First-principles data

* Hf2PdSb3 (#115), r2SCAN structure: PBEsol + Boltzmann transport with a constant relaxation time (remark: the same calculation in r2SCAN missed its lab check on Hall coefficients for a constant mean free path; so anisotropic that a polycrystal's value can lie far from the mean) ordinary weak-field Hall coefficient at 295 K (negative if electron-like) (field along a) 5.93 ×10⁻¹⁰ m³/C, ordinary weak-field Hall coefficient at 295 K (negative if electron-like) (field along c) -1.24 ×10⁻¹⁰ m³/C, ordinary weak-field Hall coefficient at 295 K (negative if electron-like) (averaged over directions) 3.54 ×10⁻¹⁰ m³/C
* lone Rh atom on free-standing graphene with a single C vacancy, strained by +4% biaxially: rev-vdW-DF2 on r2SCAN+rVV10 geometries (remark: the same calculation in r2SCAN+rVV10 missed its lab check) binding energy (at its deepest site, against the free atom, positive if bound) 9.37 eV, energy relative to the free atom (at the transition state for passing through) -7.38 eV, energy relative to an adatom on the pristine sheet (at its deepest site) -7.20 eV, energy relative to an adatom on the pristine sheet (at the transition state for passing through) -5.20 eV
* gas-phase dissociation n-C3F7I → C2F5 + CF2I, parent molecule: heptafluoro-1-iodopropane: ωB97M-V//ωB97X-D3(BJ) (remark: not checked against measurements) bond dissociation energy at 0 K 3.74 eV
* C_Sn defect in a free-standing 1T-SnS2 monolayer: r2SCAN+rVV10 (remark: such values missed their lab check) transition level above valence band (0/-1) 2.16 eV, transition level below conduction band (0/-1) -0.21 eV, transition level relative to the vacuum level (0/-1) -4.95 eV, transition level above valence band (-1/-2) 2.57 eV, transition level below conduction band (-1/-2) -0.62 eV, transition level relative to the vacuum level (-1/-2) -4.54 eV
* gaseous GaMe2, name: dimethylgallium: binary-encounter-Bethe (BEB) theory on Hartree-Fock orbitals with an ωB97M-V threshold (remark: not checked against measurements) peak total electron-impact ionization cross section 9.51 Å², electron energy at the peak of the ionization cross section 70 eV
* the gas-phase dissociative ionization e⁻ + CFI2 → CFI + I⁺ + 2 e⁻: B2GP-PLYP-D3(BJ)//ωB97X-D3(BJ) (remark: not checked against measurements) thermochemical threshold energy at 0 K 11.79 eV
* CuAu-I ordered InGaAs2 (P-4m2), Ir on Ga's site, net spin 1 μB at charge +1 and 2 μB at charge 0: DFT (r2SCAN) (remark: the spin is unsure; one charge would lose its carrier to a band; such values missed their lab check) emission width at 0 K (hole capture at charge 0) 0.09 eV
* quartz (silica) (#154), oxygen self-interstitial adjacent to a carbon atom occupying a silicon lattice site, charge +1, C1 symmetry: DFT (r2SCAN) mean distance from C to 3 O neighbours (for the defect's C) 1.283 Å, bond length O-O (at the defect) 1.340 Å, net spin moment 1 μB
* bare W(110), reaction HfCpCl3 → Hf(C5H5)Cl2* + Cl* (HfCpCl3 = trichloro(cyclopentadienyl)hafnium) at a full inhibitor layer of (dimethylamino)trimethylsilane (bound by SiMe3(NMe2) → SiC5H14N* + ½ H2; 2.0 per nm²), less one molecule per cell,, 1.48 nm² cell: optB88-vdW//r2SCAN+rVV10 (remark: not checked against measurements) reaction energy (from the separated reactants to the adsorbed products) -2.78 eV
* AlH(N(CH3)2)(ads) on Mo(110): optB88-vdW//rev-vdW-DF2 (remark: the same calculation in rev-vdW-DF2 missed its lab check; a bond is so stretched that an adsorbate may be little more than its pieces) formation energy (against Al(s), CH4(g), NH3(g) and H2(g)) -0.43 eV
* gaseous Zn(OH)(dmap)⁻, doublet, anion of: (1-dimethylamino-2-propoxo)(hydroxo)zinc: ωB97X-D3(BJ) (remark: the ion is at best metastable) shortest Zn-O distance (center to ligand) 1.938 Å, longest Zn-O distance (center to ligand) 1.962 Å, Zn-N distance 2.329 Å, smallest N-Zn-O angle 80 degrees, largest N-Zn-O angle 92 degrees, O-Zn-O angle 117 degrees
* second transition state in the aqueous cleavage of the Al-O bond of [Al(OH)3-OSi(OH)3]⁻ (a cluster model of a silicate of Al) by HF with H3O⁺, 3 further explicit waters, etchant at 1 mol/L, its parts already together, a path on which the metal first binds the new group; at this point: H transfer: ωB97M-V/SMD//B3LYP-D4 Al-O Wiberg bond order (bond to the leaving group) 0.40, intrinsic atomic orbital charge on the central Al 1.52 e, intrinsic atomic orbital charge on the leaving O -0.95 e
* interstitial oxygen in an m-HfO2(001) stack contacted on both sides by TiN(111) electrodes, 7.2 Å from the electrode's outer plane at interface 1, in the monoclinic HfO2, 6.3×10¹³ per cm²: LAK (remark: one site in one model; the defect moves or rebonds away from this site; includes a wider rearrangement of the stack; only one void was searched; not checked against measurements) formation energy at the electrode's Fermi level (against O2 molecules) -4.80 eV
* a-Si3N4 with an areal density of 4.3 per nm² for NH2 and 4.3 per nm² for NH, reaction N-H* + Hf(OtBu)4 → N-Hf(OtBu)3* + tBuOH (Hf(OtBu)4 = tetrakis(tert-butoxo)hafnium) at a full inhibitor layer of acetylacetone (enol) (bound by Hacac + NH2* → C5H7O2* + NH3; 3.4 per nm²), 1.16 nm² cell, gas at 10 Pa: transition-state theory on rev-vdW-DF2//r2SCAN+rVV10 (remark: not checked against measurements; crowded by its periodic images; from a constrained structure, not a true saddle; its edge-sharing tetrahedra may be unusually reactive; one patch of a glass that a learned potential made; other bonds change too; the final products' energy is unknown; the slab has a lower form; with estimated vibrations) log10 of the net rate per site in s⁻¹, ignoring competing reactions (150 °C) -95.4, log10 of the net rate per site in s⁻¹, ignoring competing reactions (250 °C) -78.5, log10 of the net rate per site in s⁻¹, ignoring competing reactions (350 °C) -67.0
* clean p(2×2)-reconstructed Si0.5Ge0.5(100) surface with asymmetric dimers, Si atom (in C4H12NSi; bonded to 2 C and N, and to Ge of the surface) of reacted SiMe2(NMe2)2 (split into C4H12NSi (on Ge and Si) and C2H6N (on Si)), coverage 0.82 per nm²: r2SCAN on r2SCAN+rVV10 geometries (remark: one random arrangement of the alloy; other products may be lower) Bader charge of Si (ground state) 2.13 e, Bader charge of Si (with the core hole, counting its charge) 1.28 e, adsorbate's gain of Bader electrons with the core hole (which overstates the charge transfer) 0.71
* 2H-aluminum nitride, zinc atom occupying an aluminum lattice site, charge -1, no free-carrier scattering, 1e20 defects/cm³: PBEsol (partly with r2SCAN force constants) + T-matrix and Boltzmann transport (remark: the same calculation in r2SCAN missed its lab check on dopants that give free carriers; the defect's scattering is probably a little low) mean phonon-defect scattering rate (2 THz) 0.54 ns⁻¹, mean phonon-defect scattering rate (3 THz) 5.6 ns⁻¹, mean phonon-defect scattering rate (4 THz) 81 ns⁻¹, mean phonon-defect scattering rate (6 THz) 90 ns⁻¹, mean phonon-defect scattering rate (8 THz) 82 ns⁻¹, mean phonon-defect scattering rate (12 THz) 90 ns⁻¹
* gas-phase dissociative ionization e⁻ + Rh(iPr-amd)(CO) → Rh(CO)⁺ + iPr-amd + 2 e⁻, iPr-amd: N,N'-diisopropylacetamidinato: B2GP-PLYP-D3(BJ)//ωB97X-D3(BJ) (remark: not checked against measurements) thermochemical threshold energy at 0 K 11.49 eV
* Si-terminated NiSi2(111) slab with adsorbed cyclo[C(CH2CH3)(SiCl)CHCHCHCH]: optB88-vdW//rev-vdW-DF2 (remark: the same calculation in rev-vdW-DF2 missed its lab check) formation energy (against CH4(g), SiH4(g), HCl(g) and H2(g)) 5.03 eV
* argon–thallium neutral-atom pair in isolation, lowest electronic state found, relative to the separate atoms: scalar-relativistic Hartree-Fock (remark: not checked against measurements; lacks spin-orbit coupling, which matters here) interaction energy (1.6 Å apart) 20.18 eV, interaction energy (1.8 Å apart) 10.38 eV, interaction energy (2 Å apart) 5.480 eV, interaction energy (2.2 Å apart) 2.957 eV, interaction energy (2.4 Å apart) 1.620 eV, interaction energy (2.6 Å apart) 0.895 eV
* clean (001) surface of anatase TiO2, etch step *TiF + HF(g) → *TiF-F + H (on 1 OH) (HF splitting its H-F bond; once the site has reacted with 1 HF), 1.28 nm² cell: rev-vdW-DF2//r2SCAN+rVV10 (remark: not checked against measurements) adsorption energy before reaction (negative if bound) -0.60 eV, reaction energy (from the separated reactants to the product) -0.79 eV
* the fcc Cu(111) / CsCl-type NiAl(110) junction, listed from the bottom up, matched at 16:8 surface cells, strained by up to 2.6%, each crystal's close-packed rows turned from the last one's by 10°: LAK + Landauer transport (remark: the same calculation in r2SCAN missed its lab check on sharp joins of pure metals; an idealized interface) specific resistance 0.417 fΩ m², mean electron reflection probability (incident from the lower Cu) 33.3 %, mean electron reflection probability (incident from the upper NiAl) 28.6 %, Landauer conductance per area 0.7419 ×10¹⁵ S/m²
* an isolated pair of neutral Ne and Ta atoms, lowest electronic state found, relative to the separate atoms: scalar-relativistic CCSD(T) (remark: not checked against measurements; lacks spin-orbit coupling, which matters here) interaction energy (0.8 Å apart) 192.8 eV, interaction energy (0.9 Å apart) 119.2 eV, interaction energy (1 Å apart) 76.18 eV, interaction energy (1.1 Å apart) 49.38 eV, interaction energy (1.2 Å apart) 32.16 eV, interaction energy (1.3 Å apart) 21.07 eV
* amorphous hydrogenated silicon-rich nitride (SiN:H) with 13 atomic percent hydrogen (simulation cell Si52N56H16), reaction Si-H + H2O → Si-OH + H2 of one molecule with one Si-H bond, at one 1.48 Å bond picked as typical, with the attacked Si bonded to 1 H and 3 N, and the leaving H to 1 Si: transition-state theory on r2SCAN+rVV10 (remark: not checked against measurements; the glass is a bond-switching model; no tunnelling or back reaction) log10 of the prefactor in s⁻¹ (including the zero-point term, 900 °C) 11.4
* HfO2:Mg (Pca2₁, 3.12% cation-site substitution, 1.56% of O sites vacant for charge balance), (001) film at -2% biaxial strain, one quasi-random Hf31MgO63 cell, single domain, axis 1 the long one and 3 along the polarization as counted from fluorite: DFT (r2SCAN) (remark: not checked against measurements) piezoelectric constant d33,f of a clamped film (along its normal) -1.12 pm/V